First-principles data

We ran HSE06 hybrid DFT on the (11$\bar{2}$0) surface plane of CsLuTe$_{2}$ (space group P6$_{3}$/mmc) (4.4 Å film) and found that its avg. NN distance r$_{NN}$ is 3.159 Å, its geometric slab thickness excluding atomic radii is 2.938 Å and its minimum distance between any two atoms is 2.913 Å.
When the (100) surface plane of SrIrCoB$_{2}$ (space group I$\bar{4}$m2) (7.5 Å film) is calculated with r2SCAN meta-GGA, the avg. NN distance r$_{NN}$ is 2.179 Å, the geometric slab thickness excluding atomic radii is 5.887 Å and the minimum distance between any two atoms is 1.950 Å.